DD-r2SCAN predicts that a substitutional C impurity at the O site in ordered Hf0.5Zr0.5O2 in Pc (2Hf+2Zr-coordinated O site (mean 2.19 Å), net spin polarization 1 μB in the -1 charge state and 0 μB in the -2 charge state) (remark: one charge is never the lowest (negative U); such barriers missed their lab check, and real ones can be far lower) has a classical thermal barrier for electron capture from the 1D configuration-coordinate model, starting charge state -1 of 0.89 eV and a Marcus-theory energy barrier to electron capture, initial charge -1 of 0.86 eV.